According to DFT-HSE06, BaPtZnIn (R3m) has a calculated band gap of 0.00 eV.